A neutral missing O atom (v_O) in copper niobium oxide (CuNb3O8) (space group P21/c, monoclinic) was studied in DFT (r2SCAN), where its ΔM_tot per vacancy equals 0.00 μ_B.

Within DFT (PBEsol), intermetallic La12Ni23Rh36Be (space group P-6m2, hexagonal) is found to have a formation energy from the elements of -0.34 eV/atom.

calcium gallium oxide (CaGa4O7) (space group C2/c, monoclinic) was studied in r²SCAN, without spin-orbit coupling, averaged at 300 K, over all directions, where its ⟨m_h*⟩ equals 2.87 m₀.

GaSe2 (space group P-1) was studied in r²SCAN+rVV10, where its density equals 4.92 g/cm^3, its ΔE vs. competing phases equals 89 meV per atom and its crystal binding energy relative to isolated atoms equals 3.30 eV/atom.

Within DFT (r2SCAN), the (101) surface plane of intermetallic UFe4Al8 (space group I4/mmm, tetragonal) is found to have a surface energy per unit area of 2.00 J/m².

KGaGeS4 (space group P21, monoclinic) was studied in r²SCAN+rVV10, where its formation energy from the elements equals -0.91 eV/atom.

Ca2MgSi2O7 (space group P-421m) was studied in DD-r²SCANH, where its E_g^dir − E_g (DD-r2SCANH) equals 0.51 eV.

Within r²SCAN+U, Cu3SiO4 (space group I-42m, tetragonal) is found to have a density of 5.30 g/cm^3 and a ΔE vs. competing phases of 104 meV per atom.

Within r²SCAN+rVV10, the (10-14) surface plane of Sr2CuO2Cl (space group R-3m, rhombohedral) is found to have a surface energy per unit area of 0.67 J/m².

Within DFT (r2SCAN), yttrium silver aluminum oxide (Y24AgAl7O48) (space group Cm, monoclinic) is found to have a formation energy from the elements of -3.62 eV/atom.

yttrium nickel arsenide (YNi4As) (space group Cmmm, orthorhombic) was studied in DFT (r2SCAN), where its mean atomic volume equals 13.7 Å³/atom.

Hf3Ru3SiP2 (space group P-62m, hexagonal) was studied in DFT (r2SCAN), where its mean atomic volume equals 15.1 Å³/atom.